Calculated properties

| Compound | Symmetry | Method | Result |
|---|---|---|---|
| C3H7FeN2O2S | P-1 | r2SCAN+rVV10 | closest C–H contact distance 1.09 angstrom; closest O–N contact distance 1.17 angstrom; closest Fe–N contact distance 1.64 angstrom; closest C–S contact distance 1.83 angstrom |
| ZrPd4Sb | Cmmm, #65 | DFT (r2SCAN) | V_zz(Zr) -3.11 ×10²¹ V/m²; asymmetry parameter of the electric field gradient at Zr 0.35; magnitude of the Zr quadrupole coupling constant 13.2 MHz; highest ν_NQR(Zr) 3.88 MHz; V_zz(Sb) 6.32 ×10²¹ V/m²; asymmetry parameter of the electric field gradient at Sb 0.53 |